Computed values

crystal & space group & system & theory & result \\
\hline
ordered BeS$_{0.5}$Se$_{0.5}$ & I-42d, No. 122 & pressurized to 15 GPa & DFT (r2SCAN) & calculated direct band gap 2.964 eV \\
zinc metagermanate & Amm2, No. 38 & +2.4% strain applied along the [010] axis & r2SCANh & calculated direct band gap 3.000 eV \\
ordered Ga$_{0.5}$Al$_{0.5}$N & R-3m, No. 166 & under +3% shear between [0001] and [1-100] & DD-r2SCANH & calculated direct band gap 4.476 eV \\
HfAuGa & F-43m, No. 216 & - & DFT (PBEsol) & calculated direct band gap 0.858 eV \\
dilithium oxide & P4$_2$/mnm, No. 136 & +1.5% strain applied along the [100] axis & HSE12s & calculated direct band gap 5.495 eV \\
HfZrSnS$_6$ & P312, No. 149 & keeping the HfZrSnSe$_6$ lattice & TASK & calculated direct band gap 1.491 eV \\
CuAgIn$_2$Se$_2$Te$_2$ & P1, No. 1 & under +1.5% shear between [010] and [100] & hybrid DFT (HSE06) & calculated direct band gap 0.895 eV; E$_{strained}$ − E$_{unstrained}$ 0.526 meV atom⁻¹; shearing stress 0.384 GPa \\
Y$_3$Sc$_2$GaN$_6$ & C2/m, No. 12 & keeping the Y$_3$Sc$_2$InN$_6$ lattice & DD-PBE0 & calculated direct band gap 1.281 eV \\